Calculated properties

Within r2SCAN+rVV10, DySI in Pmmn, #59 is found to have a bulk modulus divided by modulus of rigidity of 1.44, a vl of 2.85 km s⁻¹, a speed of sound (transverse waves) of 1.71 km s⁻¹, an average acoustic velocity of 1.89 km s⁻¹, a θ_Debye of 174 K and a theoretical minimum κL of 0.33 W/(m·K).
RbCrP2O7 in P21/c, #14 was studied in r2SCAN+U, where its bulk modulus divided by modulus of rigidity equals 1.40, its vl equals 6.12 km s⁻¹, its speed of sound (transverse waves) equals 3.71 km s⁻¹, its average acoustic velocity equals 4.10 km s⁻¹, its θ_Debye equals 513 K and its theoretical minimum κL equals 1.3 W/(m·K).